{"formula": "glassy InGaZnO4", "case": "reaction Zn-O + H2 → Zn-H + H-O of one molecule with one Zn-O bond, one scissile bond of 2.05 Å picked for a low-energy TS, attacked Zn centre bearing 4 O, departing O bearing 2 Ga and 2 Zn at 99°, 113° and 126° to the scissile bond", "xc": "rev-vdW-DF2 on r2SCAN+rVV10 geometries", "remark": "not checked against measurements; a learned potential made the glass; the search is unsure in glasses with a metal", "energy of the pre-reaction complex relative to the gas-phase molecule and the bare glass [eV]": -0.02}
{"formula": "amorphous SiO2 with 4.1 OH/nm²", "case": "band of the O-H stretch of hydrogen-bonded OH bonded to Si (one mode per cell) at the reacting site before the step O-H* + (O)2MoCl3* → (O)3MoCl2* + HCl (earlier: MoCl5 binds at O-H and loses Cl as HCl, then the grafted group loses Cl as HCl to another O-H), in-plane cell area of 1.5 nm²", "xc": "r2SCAN+rVV10", "remark": "not checked against measurements; one small patch, and a learned potential made the glass; noisy force constants", "out-of-plane IR intensity per cell [km/mol]": 15}
{"formula": "OsAl", "sg": "Pm-3m, No. 221", "case": "Pd_Al, element-rich limits at μi = μi(pure element) or where a vacancy formation energy reaches zero, other compounds neglected", "xc": "optB86b-vdW on r2SCAN geometries", "remark": "not checked against measurements", "Pd impurity formation energy in the Os-rich limit, referenced to bulk Pd [eV]": 1.28, "Pd impurity formation energy in the Al-rich limit, referenced to bulk Pd [eV]": 2.02}
{"formula": "wurtzite AlN", "sg": "P63mc", "case": "Ca on Al's site next to a vacancy of N, net spin 0 μB at charge 0 and 1 μB at charge -1", "xc": "DD-r2SCAN", "mass-weighted atomic displacement between the relaxed 0 and -1 charge states [amu^½ Å]": 1.56, "max. atomic displacement, 0/-1 [Å]": 0.14}
{"formula": "polar orthorhombic ZrO2 with Ce substituting for 6.25% of the cations", "case": "Zr30Ce2O64 SQS (one configuration), (001) film strained biaxially by +3%, collective polarization reversal, anions crossing the cation planes, Pbcm-mediated", "xc": "DFT-r2SCAN", "remark": "the same calculation in r2SCAN+rVV10 missed its lab check; real films switch at far lower fields", "forward intrinsic coercive field (maximum-slope estimate from the switching path) [MV/cm]": 14.4, "ideal coercive field from the steepest point of the switching energy profile, backward [MV/cm]": 14.4}
{"formula": "cleavage of the Si–H bond in Si(SiH3)3-H (Si cluster model) by aqueous OH⁻", "case": "4 extra explicit H2O, [etchant] = 1 M, associative pathway", "xc": "PBE0-D3(BJ)/SMD//B3LYP-D4", "remark": "this method missed its lab check", "free energy of the pre-reaction complex with respect to the isolated reactants at 25 °C [kJ mol⁻¹]": 28.6, "ΔG‡(TS1) vs. separated reactants (Si–O formation, 25 °C) [kJ mol⁻¹]": 56.1, "relative Gibbs energy of the intermediate adduct (25 °C, separated reactants taken as zero) [kJ mol⁻¹]": 43.8, "G(TS2) − G(separated reactants) for the Si–H bond-breaking and H-transfer step at 25 °C [kJ mol⁻¹]": 70.8, "free energy of the product complex with respect to the isolated reactants at 25 °C [kJ mol⁻¹]": -42.4}
{"formula": "MgO", "sg": "Fm-3m", "case": "B on Mg's site next to a vacancy of O, charge +2, Cs symmetry, local vibrational mode: the 3rd highest of 4, mostly of atoms other than the defect's B", "xc": "PBEsol at r2SCAN's lattice", "remark": "its lab check passed, but had no case like this", "harmonic wavenumber [cm-1]": 834}
{"formula": "reaction of adsorbed AlF with adsorbed H to form adsorbed Al and adsorbed HF on Al-terminated Ni2Al3(10-11)", "xc": "harmonic transition-state theory on r2SCAN+rVV10//rev-vdW-DF2", "remark": "the same calculation in rev-vdW-DF2 missed its lab check on barriers; a lower path, on which other bonds change too, may exist", "log10 of the forward reaction rate per site in s⁻¹ at unit coverages and 200 °C": -16.9, "log10 of the forward reaction rate per site in s⁻¹ at unit coverages and 300 °C": -11.7, "log10 of the forward reaction rate per site in s⁻¹ at unit coverages and 400 °C": -8.1, "log10 of the reverse rate coefficient in s⁻¹ per surface site at 300 °C, for unit coverages of the reacting species": 5.9}
{"formula": "zincblende gallium monoarsenide", "case": "H_i-O_As complex, spin state with total moment 1 μB for defect charge +1 and 0 μB for defect charge 0, metastable form of the defect at charge 0", "xc": "HISS", "remark": "one charge is never the lowest (negative U); it has rearranged away from the named sites; one vibration describes it poorly; such values missed their lab check", "effective harmonic phonon energy of the q = +1 potential energy curve in the +1/0 configuration coordinate diagram [meV]": 13, "S (q = 0, from the q = +1 geometry)": 43, "effective harmonic phonon energy of the q = 0 potential energy curve in the +1/0 configuration coordinate diagram [meV]": 13, "0 K emission peak width (FWHM) for capture of a CBM electron by the +1 charge state [eV]": 0.10}
{"formula": "an In vacancy near the interface of Al2O3 on In-terminated InP(001)", "case": "1.2 Å into the InP from interface 1, the upper cation-terminated (001) face of InP against Al2O3, at a site bonded to 2 O + 2 P", "xc": "DFT-HSE06", "remark": "one site in one model; one charge is only metastable; this method missed its lab check", "vertical transition level relative to the valence band maximum of InP, q = -2 → -3 [eV]": 2.02, "E_relax after vertical transition (-2 → -3) [eV]": 0.40, "vertical transition level relative to the valence band maximum of InP, q = -3 → -2 [eV]": 1.17, "E_relax after vertical transition (-3 → -2) [eV]": 0.45, "ΔQ between the relaxed geometries of charge states -2 and -3 [amu^½ Å]": 5.1}
{"formula": "vacuum-separated HfO2 (101) slab containing 6 cation planes and constructed from the tetragonal structure (space group P42/nmc)", "case": "indexed on a 3.6 × 3.6 × 5.2 Å cell, with 2 H2O taken up on each face, doped with 1 Ti for Hf per 45 Å² cell, dopants in the outermost cation layer at the face with the lower vacuum level before doping", "xc": "r2SCAN+rVV10", "remark": "not checked against measurements; includes the doped film's leaving its phase; sensitive to the arrangement of H", "mean change on doping in the bond vectors of cation layer 1, counted from the face with the higher vacuum level before doping [Å]": 0.08, "mean change on doping in the bond vectors of cation layer 2, counted from the face with the higher vacuum level before doping [Å]": 0.19, "mean change on doping in the bond vectors of cation layer 3, counted from the face with the higher vacuum level before doping [Å]": 0.36, "mean change on doping in the bond vectors of cation layer 4, counted from the face with the higher vacuum level before doping [Å]": 0.47, "mean change on doping in the bond vectors of cation layer 5, counted from the face with the higher vacuum level before doping [Å]": 0.52, "mean change on doping in the bond vectors of cation layer 6, counted from the face with the higher vacuum level before doping [Å]": 0.70}
{"formula": "thermal ALD of HfN on Hf/N-terminated HfN(100) from Hf(N(CH3)2)4, then (CH3)2NNH2", "case": "doses: 10 Pa for 2 s then 100 Pa for 10 s, with 5 s purges", "xc": "a mean-field microkinetic model on r2SCAN+rVV10//rev-vdW-DF2 (worse than guessing on published processes)", "remark": "this model missed its lab check; the model lacks some of a nitride's states, so a lack of growth may be false; growth from the precursor alone may be false; the model has no sink for the precursor's carbon, so any that stays limits growth; saturation is unsure, as dense layers rebuild the surface; unlimited, CVD-like growth from an endless supply of gas, off the film's composition, with solid C favoured", "net growth per cycle (GPC) of Hf at 400 °C [atoms/nm²]": 2.1, "net growth per cycle (GPC) of N at 400 °C [atoms/nm²]": 2.8}
{"formula": "Si0.5Ge0.5(100)-(2×1), with one F on each dimer atom", "case": "etch step F2(g) → F (on a further Si) + F (on the site's own Si), with the surface's Ge-Si and Si-Ge parted (the first reaction of F2 near the Si-Si back bond of (*Ge)(*Si)SiF2; once the site has reacted with 1 F2), at a site with one Si that starts bonded to F at 1.59, F at 1.59, Si at 2.34 and Ge at 2.38 Å, 1.22 nm² cell", "xc": "r2SCAN+rVV10", "remark": "its k-points omit Γ, so the gap may be too wide; one random arrangement of the alloy", "calculated initial thin-slab band gap including surface states [eV]": 1.48, "calculated electronic band gap of the product-adsorbed thin slab, with surface states included [eV]": 1.30}
{"formula": "interstitial H in amorphous In-Ge oxide (In:Ge = 5:1)", "case": "mean over samples", "xc": "DFT-r2SCAN", "remark": "a learned potential made the glass; not checked against measurements; the RPA puts such levels lower in energy; some of its traps are shallow in r2SCAN, and may ionise in a larger cell", "energy separation EC − ET for the +1/-1 transition between the lowest-energy sites of the two charge states [eV]": -0.94}
{"formula": "amorphous indium gallium zinc oxide with an atomic ratio of In:Ga:Zn = 2:1:2", "case": "Ga atom (bonded to 4 O; 3.86 Å from the defect) at an O vacancy holding one H (charge +1; as H on metal; the missing O was bonded to 1 In, 1 Ga and 1 Zn; nearest metals Ga at 1.7 Å, In at 2.3 Å, Zn at 2.4 Å, In at 3.3 Å and Zn at 3.3 Å)", "xc": "LAK on r2SCAN geometries", "remark": "such values missed their lab check; a learned potential made the glass", "C_Q (e²qQ/h) of ⁷¹Ga [MHz]": 27.0}
{"formula": "pre-reaction complex of the gas-phase protonolysis Nb(N(CH3)2)5 + N2H4 → Nb(N(CH3)2)4(NH2NH) + HN(CH3)2", "case": "2S+1 = 1", "xc": "ωB97X-D3(BJ)", "distance between the Nb and N atoms whose bond is broken in the reaction [Å]": 2.07, "Nb-N Mayer bond order (bond broken by the reaction)": 0.81, "distance between the H and N atoms whose bond is broken in the reaction [Å]": 1.01, "H-N Mayer bond order (bond broken by the reaction)": 0.97, "Nb–N distance (bond formed in the reaction) [Å]": 2.48, "Nb–N Mayer BO (bond made in the reaction)": 0.42}
{"formula": "sulfur on the oxygen site near the a-HfO2/1L-WS2 interface", "case": "3.0 Å from interface 1 in a-HfO2, coordinated by 3 Hf", "xc": "HSE06+D3(BJ)", "remark": "one site in one model; shallow levels aren't counted; includes a wider rearrangement of the stack; a more oxidized form may be more stable", "most stable charge state for EF at the valence band maximum of monolayer WS2 [e]": 4, "lowest-energy charge state when the Fermi level is at the conduction band edge of the WS2 monolayer [e]": 0.00}
{"formula": "H2O2* → OOH* + H* on EtCp-precovered Mo(110) (2.3 EtCp/nm²)", "case": "in-plane cell area 1.75 nm²", "xc": "harmonic transition-state theory on optB88-vdW//rev-vdW-DF2", "remark": "the same calculation in rev-vdW-DF2 missed its lab check on clean surfaces' barriers; any barrier to entering the layer is left out; only an estimate, as no saddle converged; may be too fast, as any rise to the separated fragments isn't counted", "log10 of the unblocked reaction probability per gas-surface encounter at 300 °C (no blocking by the layer)": 0.0}
{"formula": "IrAl", "sg": "Pm-3m, No. 221", "case": "vacancy-mediated migration of Ge, Ir-site substitutional–vacancy pair, vacancy also on the Ir site", "xc": "DFT-r2SCAN", "Bader charge on Ge at the saddle point [e]": -0.97, "μ(Ge) at the transition state [μB]": 0, "V_rel (saddle point) [Å³]": 6.8, "shortest Ge–Al separation in the transition-state geometry [Å]": 2.35, "shortest Ge–Ir separation in the transition-state geometry [Å]": 2.64}
{"formula": "hydroxylated monoclinic HfO2(-111), with 2.3 terminal OH and 2.3 bridging OH per nm²", "case": "Se atom (bonded to 2 H, and to Hf of the surface) of intact adsorbed H2Se, coverage 0.76 per nm²", "xc": "r2SCAN on r2SCAN+rVV10 geometries", "remark": "at best metastable, as a reacted form is lower", "Q_Bader of Se (ground state) [e]": 0.18, "q_Bader(Se) with the core hole (hole charge included) [e]": 0.29, "extra electrons in the adsorbate's Bader volumes with the core hole relative to the ground state (overestimate of charge transfer)": 0.20}
{"formula": "titanium(III) nitride", "sg": "Fm-3m, No. 225", "case": "Os_N, element-rich limits at μi = μi(pure element) or where a vacancy formation energy reaches zero, other compounds neglected", "xc": "RPBE on r2SCAN geometries", "remark": "not checked against measurements", "Os impurity formation energy in the Ti-rich limit, referenced to bulk Os [eV]": 6.53, "Os impurity formation energy in the N-rich limit, referenced to bulk Os [eV]": 8.29}
{"formula": "gaseous Pt(MeCp)HMe", "case": "name: hydrido(methyl)(methylcyclopentadienyl)platinum", "xc": "ωB97M-V//ωB97X-D3(BJ)", "remark": "not checked against measurements", "adiabatic IP [eV]": 6.90}
{"formula": "H/Si(110) (H-capped everywhere but the reacting site)", "case": "band of the Si-Cl stretch of Cl bonded to Si (mixed with the motion of the slab's own bonds; one mode per cell) at the reacting site after the step GaCl3(g) → GaCl2* + Cl* (at two bonded surface atoms (bare Si and bare Si)), in-plane cell area of 1.3 nm²", "xc": "DFT-PBEsol", "remark": "the product may have lower forms", "d_avg of the bonds involved in the stretching mode [Å]": 2.094}
{"formula": "monolayer of MoS2", "case": "one impact of a neutral 25 eV Ne atom, incident along the normal, aimed at a point 0.1 Å from the highest Mo atom, on a line that passes 1.77 Å from S at the top and 1.80 Å from S at the top, slab at 0 K, at the moment of the greatest force on the projectile", "xc": "r2SCAN molecular dynamics", "remark": "one trajectory, not a mean", "force acting on the projectile [eV/Å]": 44.3, "instantaneous distance of the projectile from the nearest molybdenum atom [Å]": 1.46, "depth of the impinging particle referenced to the topmost atom of the host (positive downwards) [Å]": 0.17, "E_kin of the projectile [eV]": 0.08}
{"formula": "H atom transfer from adsorbed CH3CHCH to the Al-terminated NiAl(100) surface, leaving CH3CCH*", "xc": "RPBE//rev-vdW-DF2", "forward barrier Ea,fwd, referenced to the adsorbed reactant [eV]": 0.42}
{"formula": "the product complex of the gas-phase protolysis Sn(N(CH3)2)4 + CH3OH → Sn(N(CH3)2)3(CH3O) + HN(CH3)2", "case": "singlet", "xc": "PBE0-D3(BJ)//ωB97X-D3(BJ)", "remark": "not checked against measurements", "ΔH(298 K) relative to separated reactants [kJ mol⁻¹]": -62.4}
{"formula": "3C-carborundum", "case": "Pt_Si, most favourable atomic arrangement for each defect charge", "xc": "DFT-HSE06", "remark": "not checked against measurements", "relaxation volume ΔV_rel of the +1 charge state, Fermi energy at the valence band edge [Å³]": 5.8, "V_rel (q = +1, EF = CBM) [Å³]": 5.4, "lower bound over defect orientations of the formation energy change per unit tensile biaxial strain in the (001) plane, charge +1, Fermi level at VBM [meV/%]": -148, "max. slope of formation energy vs. (001) biaxial tensile strain across orientational variants of the defect, q = +1, EF = VBM [meV/%]": -40, "strain derivative of the defect formation energy for uniaxial stress along [110] (tensile strain positive), charge state +1, EF at the VBM, minimum over defect orientations [meV/%]": -78, "formation energy change per unit tensile strain under [110] uniaxial stress, highest value over orientations, q = +1, EF at the valence band maximum [meV/%]": -21}
{"formula": "single Pb adatom on clean GaN(10-10)", "xc": "r2SCAN+rVV10", "remark": "this method missed its lab check on barriers; the program warned about an electronic state; assumes that the spin changes freely along the path", "adatom migration barrier for hopping in the second most favorable direction [eV]": 1.150}
{"formula": "bare Ge(100), with buckled dimers (p(2×2))", "case": "reaction H2 → H* + H* (dissociative adsorption), 1.28 nm² cell", "xc": "RPBE//r2SCAN+rVV10", "remark": "r2SCAN+rVV10 missed its lab check on barriers", "Ea from the adsorbed state [eV]": 0.79, "ETS − E(separated reactants) [eV]": 0.83, "reverse barrier [eV]": 1.33, "ΔE‡_overall, largest rise from any state to a subsequent one [eV]": 0.83}
{"formula": "cubic diamond (carbon)", "case": "Ba_C, charge state -2, free-carrier scattering neglected, defect concentration 1 × 10²⁰ cm⁻³", "xc": "PBEsol (partly with r2SCAN force constants) + T-matrix and Boltzmann transport", "remark": "the same calculation in r2SCAN missed its lab check on dopants that give free carriers; from a small supercell, whose images affect the defect strongly", "phononic thermal conductivity kph at 200 K [W/mK]": 484, "phononic thermal conductivity kph at 400 K [W/mK]": 361, "phononic thermal conductivity kph at 600 K [W/mK]": 330}
{"formula": "wurtzite Al0.67Sc0.33N(0001) thin-film capacitor with its top and bottom Ir(111) electrodes shorted together", "case": "8 cation planes thick, ordered alloy with zigzag chains of the rarer cation, fcc Ir strained to fit the film, abrupt single-domain model, polarized from bottom to top, with one N moved from the film's outermost layer into the electrode at the top interface, one per 55 Å², neutral cell, planes counted from the interface that the polarization points away from", "xc": "r2SCAN+rVV10", "remark": "not checked against measurements", "g(EF) for cation layer 7 [per eV per cation]": 0.0075, "g(EF) for cation layer 8 [per eV per cation]": 0.037}
{"formula": "Ru2Al3", "sg": "I4/mmm", "case": "Si migration by the vacancy mechanism, starting from Si on Ru's site and a vacancy of Ru, whose lowest pair has Si moved to Al's site", "xc": "DFT-r2SCAN", "remark": "not checked against measurements; may not be converged with the cell's size; the host rearranges differently round the pair and the lone vacancy", "solute–vacancy binding energy (positive = attractive) [eV]": 1.19}